* monoclinic NiMg₂Br₆ in C2/m, monoclinic, tellurium-on-bromine substitution (TeBr) (next to 2 Mg and 1 Ni), site fraction 1/18: LDA total spin magnetic moment of the cell 5 μ_B, maximum site-projected spin moment 1.326 μ_B
* monoclinic CdFrI₃ in C2/m, monoclinic, (001) face, slab thickness = 6.1 Å: mBEEF (remark: doubtful: it includes the strain energy of another functional's geometry) E_surf 0.07 J/m²
* tetragonal Mn₃V₂Ta in P4/mmm, tetragonal, neutral boron interstitial defect (Bᵢ), supercell of 24 atoms: r²SCAN maximum host-atom displacement Δr_max 0.247 Å
* hexagonal Pd₂ZrSb in P6₃/mmc, hexagonal, neutral zirconium vacancy (VZr), 32-atom simulation cell, with respect to the elemental phases: r²SCAN-L (remark: doubtful: it includes the strain energy of another functional's geometry) defect formation energy 2.62 eV
* rhombohedral BSe in R3m, rhombohedral: rev-vdW-DF2 (remark: doubtful: it includes the strain energy of another functional's geometry) formation energy -0.13 eV atom⁻¹
* tetragonal Cu₂AgCl₄ in P4̄2m, tetragonal, neutral copper vacancy (VCu), 28-atom simulation cell, with respect to the elemental phases: r²SCAN+rVV10 defect formation energy 1.35 eV
* triclinic Lu₃Sb₃TeO₁₂ in P1, triclinic: r²SCAN+D3(BJ) effective mass of electrons 1.21 m0
* beta1-UK₂F₆, neutral fluorine vacancy (VF) (5-fold site), supercell of 27 atoms: r²SCAN total spin magnetic moment of the cell 7 μ_B, maximum site-projected spin moment 2.302 μ_B